Computed values

r2SCAN meta-GGA gives ordered AgGa0.5Al0.5S2 (I-4) a u_rms of S along c at 298 K of 0.119 angstrom and a S RMS displacement ⊥ c at 298 K of 0.108 angstrom. r2SCAN meta-GGA gives BaSc2F8 (C2/m) a ΔE_hull of 16 meV per atom, an atomization energy per atom of 5.81 eV atom⁻¹ and a density of 4.65 g/cc. r2SCAN+U gives ScMoO4 (Pbcn) a maximum phonon frequency of 783 cm^-1, a frequency of the highest longitudinal optical (LO) mode at the Γ point of 771 cm^-1, a ⟨ω_ph⟩ of 372 cm^-1, a Debye temperature θ_D from the average phonon frequency of 713 K, a widest gap in the phonon density of states of 0 cm^-1 and a zero-point energy of 69.2 meV per atom. r2SCAN meta-GGA predicts that tolovkite (IrSbS) (remark: signs depend on the cell's orientation) has a d14 of -0.5 pC/N. r2SCAN meta-GGA gives Fr3Rb2IO6 (C2/m) (remark: has imaginary modes; without LO-TO splitting) a top zone-centre optical mode of 630 cm^-1. r2SCAN+rVV10 gives delta-GeS2 (at 600 K) a phonon frequency below which 50% of the heat is carried for a grain size of 100 nm of 36 cm^-1 and a phonon frequency below which 90% of the heat is carried for a grain size of 100 nm of 110 cm^-1. HSE06 + spin-orbit coupling predicts that AgAs2 (P21/c) has a Seebeck coefficient α at 600 K without doping of -222 μV/K and a Seebeck coefficient α at 900 K without doping of -144 μV/K. r2SCAN and r2SCAN+rVV10 predicts that ordered BaTe0.8Se0.2 (Immm) has a total (electronic + ionic) dielectric constant of 11.8. r2SCAN+rVV10 gives CsOH·3H2O (P21/c) a mean on-site force constant Φ_ii of Cs of 27 N/m, a mean on-site force constant Φ_ii of O of 447 N/m and a mean on-site force constant Φ_ii of H of 232 N/m. r2SCAN meta-GGA predicts that Hf(SeO3)2 (P21/c) (at 300 K) has an a-axis lattice thermal conductivity of 1.5 W m-1 K-1, a κ_lat (b axis) of 1.1 W m-1 K-1 and a κ_L along c of 0.85 W m-1 K-1. r2SCAN+U predicts that NiSbAsO6 (P-31c) (at 300 K) has a wavenumber below which vibrational modes carry 50% of the heat current of 79 cm^-1 and a wavenumber below which vibrational modes carry 90% of the heat current of 219 cm^-1. r2SCAN + spin-orbit coupling predicts that holes in BaPb (Cmcm) (remark: The undoped crystal's own electrons and holes change the coefficient by 10 μV/K or more up to 10²¹ per cm³ at 300 K, up to 10²¹ at 600 K and up to 10²¹ at 900 K, and the second set's often at heavier doping and lower temperature too. Those values, of which some even have their sign reversed, hang on the overlap, and on giving electrons and holes the same relaxation time. r2SCAN can close a real gap. HSE06 gives these bands no gap) has a S (600 K, doping 1e+18 cm⁻³) of -15 μV/K, a S (600 K, doping 1e+19 cm⁻³) of -15 μV/K, a S (600 K, doping 1e+20 cm⁻³) of -14 μV/K and a S (600 K, doping 1e+21 cm⁻³) of -2 μV/K. r2SCAN+rVV10 predicts that Zn(NH3)CO3 (Pna21) has an rms atomic displacement of zinc per Cartesian direction at 0 K of 0.052 angstrom, an rms atomic displacement of carbon per Cartesian direction at 0 K of 0.058 angstrom, an rms atomic displacement of oxygen per Cartesian direction at 0 K of 0.070 angstrom, an rms atomic displacement of nitrogen per Cartesian direction at 0 K of 0.077 angstrom and an rms atomic displacement of hydrogen per Cartesian direction at 0 K of 0.155 angstrom. r2SCAN+rVV10 gives Na4LiCe3Se8 (R-3m) an rms atomic displacement of sodium per Cartesian direction at 298 K of 0.145 angstrom, an rms atomic displacement of lithium per Cartesian direction at 298 K of 0.223 angstrom, an rms atomic displacement of cerium per Cartesian direction at 298 K of 0.097 angstrom and an rms atomic displacement of selenium per Cartesian direction at 298 K of 0.114 angstrom. r2SCAN + spin-orbit coupling gives valence-band holes in RbSc3F10 (Pmma) (remark: The holes are so heavy that they may hop rather than move in bands, which the calculation assumes) a S (900 K, doping 1e+18 cm⁻³) of 803 μV/K, a S (900 K, doping 1e+19 cm⁻³) of 604 μV/K, a S (900 K, doping 1e+20 cm⁻³) of 406 μV/K and a S (900 K, doping 1e+21 cm⁻³) of 201 μV/K. r2SCAN meta-GGA predicts that Ga2GeO5 (Pnnm) (at 600 K) has a percentage ratio of third-order to harmonic forces under classical thermal sampling of 20, a Γ_4ph as a percentage of Γ_total for heat-carrying phonons of 26 and a percent of lattice heat conduction due to interband phonon tunneling of 41. r2SCAN meta-GGA gives ZnAlAsS (R3m) (at 300 K) a lattice component of thermal conductivity (κ_l) of 18 W m-1 K-1, an isotopically pure κ_ph of 18 W m-1 K-1, a phonon thermal conductivity κ_ph in grains of size 100 nm of 7.6 W m-1 K-1, a thermal diffusivity α (lattice only) of 10 mm²/s, an isochoric heat capacity per unit volume of 1.73 MJ/(m³ K) and a heat-capacity-weighted anharmonic phonon linewidth as a percentage of frequency of 0.99. r2SCAN meta-GGA predicts that the XPS Sr 3d signal of KSrPuF6 (P-31c) (reference: strontium, in space group 225) has a binding energy with respect to the top of the valence band of 135.02 eV, a XPS binding energy shift of 0.82 eV, a core-level shift in the initial-state approximation of -1.91 eV and a final-state screening contribution to the chemical shift of 2.72 eV. r2SCAN meta-GGA gives Bi2MgO4 (P42/mbc) a highest polar LO phonon frequency of 686 cm^-1. r2SCAN + spin-orbit coupling gives valence-band holes in Cu2CrS4 (I-42m) (remark: The undoped crystal's own electrons and holes change the coefficient by 10 μV/K or more up to 10¹⁹ per cm³ at 600 K and up to 10²⁰ at 900 K, and the second set's often at heavier doping and lower temperature too. Those values hang on the gap, and on giving electrons and holes the same relaxation time. r2SCAN usually makes a gap too narrow. HSE06 gives these bands a gap of 1.15 eV) a S (600 K, doping 1e+18 cm⁻³) of 251 μV/K, a S (600 K, doping 1e+19 cm⁻³) of 356 μV/K, a S (600 K, doping 1e+20 cm⁻³) of 271 μV/K and a S (600 K, doping 1e+21 cm⁻³) of 104 μV/K. r2SCAN meta-GGA gives Sr(AsF6)2 (Pm-3m) (remark: has imaginary modes) a phonon ω_min (imaginary modes negative) of -101 cm^-1 and a maximum phonon frequency of 787 cm^-1. r2SCAN meta-GGA predicts that CaRh2B2 (Fddd) has an unscreened plasma energy ħω_pl of 2.4 eV, a v_F,rms of 0.45 ×10⁶ m/s, a density of states at the Fermi level for both spins of 0.15 per eV per atom, a dimensionless electron–phonon coupling (EPC) strength λ of 0.22, an electron-phonon coupling parameter for transport of 0.22 and a phonon energy at which the cumulative transport electron-phonon coupling reaches half its total of 24 meV. r2SCAN and r2SCAN+rVV10 predicts that ordered Mg0.5Cd0.5Te (R3m) (remark: signs depend on the cell's orientation) has an electronic contribution to the Pockels coefficient r33 of 3.21 pm/V, an electronic contribution to the Pockels coefficient r22 of -2.88 pm/V, an electronic contribution to the Pockels coefficient r13 of -1.74 pm/V and an electronic contribution to the Pockels coefficient r51 of -1.77 pm/V. HSE06 hybrid DFT predicts that CsAu3Se2 (P-3m1) has a high-frequency dielectric constant of 5.68, a refractive index n of 2.38, a birefringence of 0.263, a reflectivity below the band gap of 0.167 and an electronic contribution to the polarizability of 25.6 Å³ per formula unit.